DFT results

Q: What does HISS give for N on O's site with added F near the interface of amorphous Al2O3 on amorphous InGaZnO4 (6.5 Å into the amorphous InGaZnO4 from interface 1) (remark: one site in one model; includes a wider rearrangement of the stack; its depth differs with its charge; not checked against measurements)?
A: The binding energy of F relative to a free F atom (positive if bound), charge state +1 before and after binding is 4.36 eV and the F binding energy with E_F at the conduction band edge of a-InGaZnO4 (free-atom reference, positive = bound) is 4.27 eV.

Task: estimate the HSE06 result for the point defect Ag_i in orthorhombic GeSe (remark: a lower state may be missing; less sure for a partly filled d or f shell; this method missed its lab check).
Answer: (-1/+1) level relative to the valence band maximum 1.03 eV and (-1/+1) level's depth below the conduction band minimum 0.34 eV

Task: estimate the LC-ωPBE-D3(BJ)/SMD//B3LYP-D4 result for the aqueous oxidation of the Si-Si bond of Si(SiH3)F2-SiH3 (a cluster model of silicon) by HO2⁻ (1 further explicit water, etchant at 1 mol/L, an alternative to the lowest path found, multistep oxidation) (remark: this method missed its lab check; rough, as a constrained structure stands in for a saddle; with so few waters the barrier may be far off).
Answer: Δ‡G at 25 °C (greatest increase from the reactants or any preceding local minimum) 41.2 kJ/mol

Q: What does r²SCAN give for an extra H atom placed interstitially in amorphous In-Ga-Sn-Zn oxide with In:Ga:Sn:Zn = 2:1:1:2 (145-atom sample no. 1, Fermi level at the conduction band minimum, against ½H2) (remark: a learned potential made the glass; not checked against measurements; the trap may ionise in a larger cell)?
A: The formation energy E_f at the most favorable site for OH with two neighboring trapped electrons at charge -1 is 0.86 eV.

Task: estimate the GGA-PBEsol result for an adsorbed Al_4 cluster on the clean (001) surface of C54-type TiSi2 (unreacted with the surface) (remark: the same calculation in r2SCAN+rVV10 missed its lab check; the thin slab distorts; the surface is metastable, as it has a lower form).
Answer: energy of the heaped or upright form relative to the flat-lying form 1.30 eV

Q: What does HSE06 give for the H_i-H_i complex in cubic BN (F-43m) (charge +1, spin 1/2, about C3v symmetry, nucleus: N with 4 B at 1.56 to 1.61 Å and 1 H at 1.68 Å, 1.68 Å from the atom with the most spin, mean of 3 alike) (remark: this charge is never the stable one)?
A: The N_p↑ − N_p↓ in the atom's PAW sphere is 0.045 electrons.

Task: estimate the ωB97M-V/SMD//B3LYP-D4 result for the second transition state in the aqueous cleavage of the Ta-N bond of TaO(OH)2-NHTaO(OH)2 (a cluster model of the oxidised surface of a nitride of Ta) by F⁻ (3 further explicit waters, etchant at 1 mol/L, a path on which the metal first binds the new group; at this point: Ta-N breaks).
Answer: WBI of the Ta–N bond to the leaving group 0.06

Q: What does r²SCAN on HSE06 geometries give for the B_Ga-Li_Ga complex in wurtzite GaN (charge -1, spin 1/2, about C1 symmetry, nucleus: B with 4 N at 1.61 to 1.66 Å, part of the defect, 1.61 Å from the atom with the most spin)?
A: The e²qQ/h for ¹¹B is 0.23 MHz and the spin-up minus spin-down electron count in the atom's Voronoi cell is -0.015 electrons.